Crystal, System, Functional, Remark, ¹⁷O quadrupole coupling C_Q (eQV_zz/h) [MHz], Electric-field-gradient (EFG) asymmetry η
amorphous InGaZnO4, "O atom (bonded to 3 In; 3.59 Å from the defect) at an O vacancy (charge +2; the missing O was bonded to 2 In, 1 Ga and 1 Zn; nearest metals In at 2.3 Å, In at 2.3 Å, Zn at 2.5 Å, Ga at 2.9 Å and Ga at 3.2 Å)", r2SCAN, such values missed their lab check; a learned potential made the glass, 5.36, 0.56